Calculated properties

| Formula | Case | Method | Remark | Result |
|---|---|---|---|---|
| gaseous AsHMe | name: hydrido(methyl)arsenic | binary-encounter-Bethe (BEB) theory on G0W0 levels//ωB97X-D3(BJ) | this method missed its lab check | maximum total electron-impact ionization cross section 8.02 Å² |
| gaseous GaH2(OiPr) | name: dihydrido(isopropoxo)gallium | binary-encounter-Bethe (BEB) theory on G0W0 levels//ωB97X-D3(BJ) | this method missed its lab check | maximum total electron-impact ionization cross section 14.4 Å² |
| gaseous NbHEt4 | name: tetraethylhydridoniobium | binary-encounter-Bethe (BEB) theory on G0W0 levels//ωB97X-D3(BJ) | not checked against measurements | maximum total electron-impact ionization cross section 32.6 Å²; energy of the electron-impact ionisation cross-section maximum 68 eV |
| gaseous BF3(NCMe) | name: (acetonitrile)trifluoroboron | binary-encounter-Bethe (BEB) theory on Hartree-Fock orbitals with an ωB97M-V threshold | this method missed its lab check; its ionization threshold is unsure | maximum total electron-impact ionization cross section 9.61 Å² |
| gaseous TeBr4 | name: tellurium tetrabromide | binary-encounter-Bethe (BEB) theory on Hartree-Fock orbitals with an ωB97M-V threshold | this method missed its lab check | maximum total electron-impact ionization cross section 19.8 Å² |
| gaseous ScEt2(NH2) | name: amidodiethylscandium | binary-encounter-Bethe (BEB) theory on G0W0 levels//ωB97X-D3(BJ) | not checked against measurements | maximum total electron-impact ionization cross section 20.2 Å²; energy of the electron-impact ionisation cross-section maximum 70 eV |
| gaseous HfF3 | name: hafnium trifluoride | binary-encounter-Bethe (BEB) theory on G0W0 levels//ωB97X-D3(BJ) | not checked against measurements | maximum total electron-impact ionization cross section 7.66 Å²; energy of the electron-impact ionisation cross-section maximum 102 eV |
| gaseous SiClI | name: chloroiodosilylene | binary-encounter-Bethe (BEB) theory on Hartree-Fock orbitals with an ωB97M-V threshold | this method missed its lab check | maximum total electron-impact ionization cross section 11.7 Å² |
| gaseous NbO2F | name: fluorodioxoniobium | binary-encounter-Bethe (BEB) theory on G0W0 levels//ωB97X-D3(BJ) | not checked against measurements | maximum total electron-impact ionization cross section 8.82 Å²; energy of the electron-impact ionisation cross-section maximum 96 eV |
| gaseous SiH(OSiH3) | name: hydrido(siloxo)silicon | binary-encounter-Bethe (BEB) theory on G0W0 levels//ωB97X-D3(BJ) | this method missed its lab check | maximum total electron-impact ionization cross section 9.67 Å² |
| gaseous NH | name: imidogen | binary-encounter-Bethe (BEB) theory on Hartree-Fock orbitals with an ωB97M-V threshold | this method missed its lab check | maximum total electron-impact ionization cross section 2.10 Å² |
| gaseous PO(OH) | name: hydroxooxophosphorus | binary-encounter-Bethe (BEB) theory on Hartree-Fock orbitals with an ωB97M-V threshold | this method missed its lab check | maximum total electron-impact ionization cross section 5.69 Å² |
| gaseous MgF | name: magnesium monofluoride | binary-encounter-Bethe (BEB) theory on G0W0 levels//ωB97X-D3(BJ) | this method missed its lab check | maximum total electron-impact ionization cross section 4.22 Å² |
| gaseous NEt3 | name: triethylamine | binary-encounter-Bethe (BEB) theory on G0W0 levels//ωB97X-D3(BJ) | this method missed its lab check | maximum total electron-impact ionization cross section 20.5 Å² |
| gaseous InCl2(NEtMe) | name: dichloro(ethylmethylamido)indium | binary-encounter-Bethe (BEB) theory on Hartree-Fock orbitals with an ωB97M-V threshold | this method missed its lab check | maximum total electron-impact ionization cross section 19.7 Å² |
| gaseous SeEt2 | name: diethylselenium | binary-encounter-Bethe (BEB) theory on G0W0 levels//ωB97X-D3(BJ) | this method missed its lab check | maximum total electron-impact ionization cross section 17.0 Å² |